{"formula": "Ni at the Σ9 symmetric tilt boundary with GB plane (114) and tilt axis [1-10] in bcc W", "case": "A = 0.85 nm² per solute", "xc": "r2SCAN", "remark": "not checked against measurements", "free surface segregation energy E_seg (bulk W substitutional reference, as-cleaved solute site, exothermic negative) [eV]": -2.18}